First-principles data

antimonselite (Sb2Se3), titanium incorporated on the antimony sublattice (Ti(Sb)), Wyckoff position 4c, coordinated by 5 Se at an average distance of 2.84 Å; r²SCAN+rVV10 (remark: this charge state isn't settled); Bader charge of the Ti atom in charge state +1: 1.68 e; Bader charge of the Ti atom in charge state 0: 1.56 e; Bader charge of the Ti atom in charge state -2: 1.58 e
zirconium at the Σ13 (31-40)[0001] symmetric tilt boundary of hexagonal close-packed Ru, Ru substitutional site, 2.5 Å off the boundary plane, 1 solute/0.83 nm²; DFT (r2SCAN) (remark: this method missed its lab check); solute segregation energy, referenced to a substitutional site in bulk Ru (negative values favour segregation): -1.00 eV
near-interface O vacancy in SiO2/GaN(1-100), site in the amorphous SiO2 film, 3.9 Å off interface 1, CN = 2 (Si); TASK (remark: one site in one model; the same calculation in HSE06 missed its lab check); defect effective U parameter centered on charge state +1: -1.03 eV
decomposition of Ir(CO)* to Ir* + CO* on Si-terminated IrSi(011), axes b < a < c, pre-dosed with 15.3 Si per nm², surface cell area 1.57 nm²; r²SCAN+rVV10//rev-vdW-DF2 (remark: the same calculation in rev-vdW-DF2 missed its lab check on clean surfaces' barriers; the surface itself rearranges; an adsorbed state may be short-lived; the barrier may be far too high, as the path may not begin at the reactant's lowest pose; the layer is metastable; only an estimate, as no saddle converged); activation barrier for the back reaction starting from separately adsorbed products: 0.39 eV
an O vacancy near the interface of HfO2/SiO2 on Si(001) (model 2), 2.6 Å into the amorphous SiO2 from interface 1, the upper (001) face of Si against SiO2, total charge 0, reaction: Si-Si + H2O → Si-OH + H-Si; DFT (r2SCAN) (remark: one path at one site in one model; may include a change elsewhere in the stack; not checked against measurements); formation energy of the initial state from the neutral site and gas-phase H2O: -0.24 eV; apparent activation energy relative to the separated neutral site and gas-phase H2O: 0.71 eV; final-state energy, E_FS, with the bare neutral site and H2O in the gas phase as the energy zero: -2.75 eV
an extra La atom in amorphous SiOₓ with x = 1.75, Fermi level at mid-gap; r²SCAN+rVV10 on r²SCAN geometries (remark: not checked against measurements; the glass is a bond-switching model); preferred charge state: 1 e
MoO2I2 on NH-precovered Mo(110) (10.7 NH/nm²), surface cell area 1.12 nm²; rev-vdW-DF2 (remark: this method missed its lab check on clean surfaces; the layer rearranges into a higher form than its reference, and a lower one may exist); adsorbate binding energy (negative = attractive): -3.00 eV
an O vacancy near the interface of SiO2 on the polar faces of 4H-SiC, 3.1 Å into the amorphous SiO2 from interface 1, the Si face, (0001), of 4H-SiC against SiO2, total charge 0, reaction: Si-Si + NH3 → Si-NH2 + H-Si; RPBE (remark: one path at one site in one model; the bonds that change differ from those named; an end point may not be fully relaxed; not checked against measurements); apparent activation energy relative to the separated neutral site and gas-phase NH3: 2.65 eV
4H-SiC (P6_3mc, #186), fluorine–scandium complex (F(C)–Sc(Si)), 4H polytype, charge +2, on the C site with 4 Si at 1.88 to 1.90 Å and the Si site with 4 C at 1.88 to 1.89 Å, atom: C with 3 Si at 1.83 to 1.84 Å and 1 Sc at 2.08 Å, 2.1 Å from the defect; HSE06 ΔSCF on r²SCAN geometries (remark: such values missed their lab check); C 1s binding energy shift with respect to the corresponding site in the pristine bulk: -0.26 eV; C 1s XPS chemical shift vs. the mean of all carbon sites in the defect-free crystal: -0.29 eV
the gas-phase abstraction Co(tmeda)Cl2 + NH2 → Co(CH3N(CH2)CH2CH2N(CH3)CH3)Cl2 + NH3, tmeda: tetramethylethylenediamine; transition-state theory with Eckart tunneling on PW6B95-D3(BJ)//ωB97X-D3(BJ) (remark: not checked against measurements); log10(k_∞/cm³ molecule⁻¹ s⁻¹) at 100 °C: -20.9; log10(k_∞/cm³ molecule⁻¹ s⁻¹) at 200 °C: -19.9; log10(k_∞/cm³ molecule⁻¹ s⁻¹) at 300 °C: -19.1; log10(k_∞/cm³ molecule⁻¹ s⁻¹) at 400 °C: -18.5
GaMe3 adsorbed on amorphous Ta2O5 with 4.7 OH per nm², coverage 0.79 per nm², intact; r²SCAN+rVV10 (remark: one small patch, and a learned potential made the glass; the surface is metastable, as it has a lower form); shortest interfacial Ga-O bond, adsorbate Ga to substrate O: 2.06 Å; largest Δr(Ga–C) upon adsorption: 0.028 Å
antiferrodistortive SrTiO3, silver incorporated on the titanium sublattice (Ag(Ti)), charge 0, spin 1/2, about C1 symmetry, nucleus: Sr with 12 O at 2.57 to 2.95 Å, 3.39 Å from the atom with the most spin, mean of 2 alike; PBEsol on HSE06 geometries (remark: this charge is never the stable one; some of the distortion may be the host's own; the isotropic part lacks core polarization); isotropic HFC of ⁸⁷Sr: 0.79 MHz; dipolar hyperfine coupling constant T of ⁸⁷Sr (A∥ = a_iso + 2T): -0.02 MHz